Formula, Case, Method, Remark, "Vacancy formation energy E_f (O2 reference at 0 K, no correction) [eV]"
"shorted Hf0.5Zr0.5O2-based FeCAP (Pca21 phase, (111) orientation) with Pt(111) electrodes", "6 cation planes thick, ordered alloy, fcc Pt strained to fit the film, abrupt single-domain model, polarization counted from cubic fluorite, polarized from bottom to top, with one O vacancy just under cation plane 2 from the bottom (by its place in the cubic fluorite), on a site that is fourfold in the bulk, one per 45 Å², neutral cell", PBEsol on r²SCAN+rVV10 geometries, not checked against measurements; an electrode reconstructed; includes a local reversal of the film's polarization, 3.52